r2SCAN + SOC run on rhombohedral Rb3Bi3SnS8 (R-3m) finished: valence-band spin splitting Δ_v = 0.00 meV, k-linear spin-splitting coefficient of the valence band = 0.00 eV Å, CB spin splitting = 0.00 meV, CB spin-splitting coefficient α = 0.00 eV Å
DFT-r2SCAN run on orthorhombic YTiGe4 (Amm2) finished: minimum Ge–Ge interatomic distance = 2.50 Å, Ti–Ge nearest-neighbor distance = 2.74 Å, Y–Ge nearest-neighbor distance = 2.90 Å
DFT-r2SCAN run on Ti4GaGeN2 (P-6m2) finished: electron occupation of the 4s subshell per germanium atom = 1.4, normalized first moment of the occupied Ge 4s projected density of states about E_F = -9.19 eV, electron occupation of the 4p subshell per germanium atom = 2.9, normalized first moment of the occupied Ge 4p projected density of states about E_F = -3.76 eV, electron occupation of the 2p subshell per nitrogen atom = 4.1, normalized first moment of the occupied N 2p projected density of states about E_F = -5.72 eV
DFT-r2SCAN run on cubic CaLa3Rh (Pm-3m) finished: density of electronic states at ε_F = 1.43 per eV per atom
DFT-r2SCAN run on orthorhombic Sc3IrGe2 (Pnma) finished: mean atomic volume = 19.4 Å^3/atom
r2SCAN+rVV10 run on triclinic La6RuI10 (P-1), ruthenium-99 Mössbauer spectra finished: isomeric shift of ruthenium referred to Ru metal = 0.50 mm/s, e²qQ for Ru = 2.55 mm/s, EFG V_zz (Ru) = 33.0 ×10²¹ V/m², η of the EFG at Ru = 0.05
DFT-r2SCAN run on tetragonal Sc2MgAu2 (P4/mbm) finished: electron occupation of the 3d subshell per scandium atom = 1.9, normalized first moment of the occupied Sc 3d projected density of states about E_F = -2.09 eV, electron occupation of the 5d subshell per gold atom = 9.6, normalized first moment of the occupied Au 5d projected density of states about E_F = -5.27 eV
DFT-r2SCAN run on monoclinic Sr2BiPdO6 (P21/c) finished: wavelength of the dip in R(λ) = 670 nm, dip reflectance = 24 %
DFT-r2SCAN run on RbK2H3 (P-3m1) finished: unsigned quadrupole coupling constant (QCC) of K = 0.545 MHz, K NQR frequency ν_NQR (highest line) = 0.272 MHz
DFT-r2SCAN run on orthorhombic ScGa4 (Imma) finished: calculated E_gap = 0.00 eV
DFT-r2SCAN run on monoclinic NaLiScF5 (C2/c) finished: energy offset between the first and second valence bands = 0.02 eV
DFT-HSE06 run on rhombohedral MnSi(BO3)2 (R-3) finished: size of the largest magnetic moment inside any manganese atomic sphere = 4.36 Bohr magnetons